Computed values

With r²SCAN, we obtain for GaNi$_2$Si (P4/mmm) a plasma energy ħω_p of 6.24 eV, a Fermi velocity v$_F$ (rms) of 8.42 ×10⁵ m/s, a ρ·λ of 11.1 ×10⁻¹⁶ Ω m², a minimum unscreened plasma frequency of 5.21 eV, a max. plasma freq. of 6.69 eV and a ρλ product along the best axis of 9.57 ×10⁻¹⁶ Ω m².
Calculations on GaIrMgPt (F$\bar{4}$3m) with r²SCAN yield a plasma energy ħω_p of 5.47 eV, a Fermi velocity v$_F$ (rms) of 6.61 ×10⁵ m/s and a ρ·λ of 14.1 ×10⁻¹⁶ Ω m².
Calculations on In$_2$La (Fd$\bar{3}$m) with r²SCAN yield a plasma energy ħω_p of 3.01 eV, a Fermi velocity v$_F$ (rms) of 3.56 ×10⁵ m/s and a ρ·λ of 24.4 ×10⁻¹⁶ Ω m².
With r²SCAN, we obtain for Nb13In3 (Amm2) a plasma energy ħω_p of 3.27 eV, a Fermi velocity v$_F$ (rms) of 2.88 ×10⁵ m/s, a ρ·λ of 14.3 ×10⁻¹⁶ Ω m², a minimum unscreened plasma frequency of 3.01 eV, a max. plasma freq. of 3.64 eV and a ρλ product along the best axis of 11.7 ×10⁻¹⁶ Ω m².
With r²SCAN, we obtain for Cu$_2$GaPd$_4$ (P1) a plasma energy ħω_p of 4.53 eV, a Fermi velocity v$_F$ (rms) of 5.41 ×10⁵ m/s, a ρ·λ of 13.9 ×10⁻¹⁶ Ω m², a minimum unscreened plasma frequency of 4.23 eV, a max. plasma freq. of 4.89 eV and a ρλ product along the best axis of 12.4 ×10⁻¹⁶ Ω m².
Calculations on MgYZn (P6$_3$/mmc) with r²SCAN yield a plasma energy ħω_p of 4.44 eV, a Fermi velocity v$_F$ (rms) of 5.48 ×10⁵ m/s, a ρ·λ of 14.4 ×10⁻¹⁶ Ω m², a minimum unscreened plasma frequency of 4.17 eV, a max. plasma freq. of 4.94 eV and a ρλ product along the best axis of 12.1 ×10⁻¹⁶ Ω m².
Calculations on CHf$_3$Sn (Cmcm) with r²SCAN yield a plasma energy ħω_p of 3.89 eV, a Fermi velocity v$_F$ (rms) of 5.07 ×10⁵ m/s, a ρ·λ of 17.1 ×10⁻¹⁶ Ω m², a minimum unscreened plasma frequency of 2.64 eV, a max. plasma freq. of 5.14 eV and a ρλ product along the best axis of 10.1 ×10⁻¹⁶ Ω m².
With r²SCAN, we obtain for PtGaO2 (R-3m) a plasma energy ħω_p of 4.56 eV, a Fermi velocity v$_F$ (rms) of 9.03 ×10⁵ m/s, a ρ·λ of 22.8 ×10⁻¹⁶ Ω m², a minimum unscreened plasma frequency of 0.49 eV, a max. plasma freq. of 5.57 eV and a ρλ product along the best axis of 15.3 ×10⁻¹⁶ Ω m².
With r2SCAN+rVV10, we obtain for TiAsTe4 (C2/m) a plasma energy ħω_p of 3.17 eV, a Fermi velocity v$_F$ (rms) of 4.95 ×10⁵ m/s, a ρ·λ of 26.2 ×10⁻¹⁶ Ω m², a minimum unscreened plasma frequency of 2.41 eV, a max. plasma freq. of 4.01 eV and a ρλ product along the best axis of 17.1 ×10⁻¹⁶ Ω m².
With r²SCAN, we obtain for Au3Sn3Sb (P21/m) a plasma energy ħω_p of 3.41 eV, a Fermi velocity v$_F$ (rms) of 5.32 ×10⁵ m/s, a ρ·λ of 24.2 ×10⁻¹⁶ Ω m², a minimum unscreened plasma frequency of 2.89 eV, a max. plasma freq. of 3.66 eV and a ρλ product along the best axis of 21.5 ×10⁻¹⁶ Ω m².
With r²SCAN, we obtain for Ag$_9$Sr$_2$Zn$_6$ (P6/mmm) a plasma energy ħω_p of 5.25 eV, a Fermi velocity v$_F$ (rms) of 8.33 ×10⁵ m/s, a ρ·λ of 16.6 ×10⁻¹⁶ Ω m², a minimum unscreened plasma frequency of 4.15 eV, a max. plasma freq. of 6.95 eV and a ρλ product along the best axis of 10.8 ×10⁻¹⁶ Ω m².
With r²SCAN, we obtain for GeRhSc (Ima2) a plasma energy ħω_p of 3.09 eV, a Fermi velocity v$_F$ (rms) of 3.72 ×10⁵ m/s, a ρ·λ of 20.7 ×10⁻¹⁶ Ω m², a minimum unscreened plasma frequency of 1.00 eV, a max. plasma freq. of 5.09 eV and a ρλ product along the best axis of 7.98 ×10⁻¹⁶ Ω m².